First-principles data

Calculations on the Al₁₀Fe₂Th (010) surface (space group Cmcm) with r2SCAN meta-GGA yield a vacuum work function of 4.46 eV.
Calculations on the CoCuS₄ (001) surface (space group P2₁/c) with r2SCAN meta-GGA yield a vacuum work function of 5.11 eV.
Calculations on the (112) surface of NbCuGe (space group P4/nmm) with r2SCAN meta-GGA yield a vacuum work function of 4.45 eV.
With r2SCAN meta-GGA, we obtain for the CaIn₄Rh (011) surface (space group Pmma) a vacuum work function of 3.15 eV.
With r2SCAN meta-GGA, we obtain for the (111) surface of Nb3W (space group Fm-3m) a vacuum work function of 3.83 eV.
With r2SCAN meta-GGA, we obtain for the Nb₃P (211) surface (space group Pm-3n) a vacuum work function of 3.61 eV.
Calculations on the (111) surface of V3Sn (space group Pm-3n) with r2SCAN meta-GGA yield a vacuum work function of 4.08 eV.
With r2SCAN meta-GGA, we obtain for the Al₃Fe₈ (10-14) surface (space group R-3m) a vacuum work function of 3.90 eV.
Calculations on the GdPt₂Si₂ (100) surface (space group P4/nmm) with r2SCAN+rVV10 yield a vacuum work function of 4.33 eV.
With r2SCAN meta-GGA, we obtain for the MoTi₃V (10-3) surface (space group P2₁/m) a vacuum work function of 4.32 eV.
With r2SCAN meta-GGA, we obtain for the (110) surface of Sc3PbB (space group Pm-3m) a vacuum work function of 2.48 eV.
With r2SCAN meta-GGA, we obtain for the Ba₃In (11-21) surface (space group P6₃/m) a vacuum work function of 2.53 eV.
Calculations on the Hg₅Pb (012) surface (space group Pmmn) with r2SCAN+rVV10 yield a vacuum work function of 4.33 eV.
With r2SCAN meta-GGA, we obtain for the delta-AuSn (21-30) surface a vacuum work function of 4.38 eV.
With r2SCAN meta-GGA, we obtain for the Si₃Zr₅ (211) surface (space group I4/mcm) a vacuum work function of 3.15 eV.
With r2SCAN meta-GGA, we obtain for the CaHg₂ (11-22) surface (space group P6/mmm) a vacuum work function of 3.29 eV.